Simulation summary

| Formula | Symmetry | Functional | Average volume per atom [Å³/atom] |
|---|---|---|---|
| Ag5Zn2 | I4/mmm | MACE-MPA-0 (machine-learned potential) | 17.0 |
| MoGa | I41/amd | DFT-PBEsol | 15.1 |